formula  space group  method  ΔH_f [eV/atom]
tetragonal ordered Cd0.8Zn0.2S  I-4  r2SCAN+rVV10  -0.82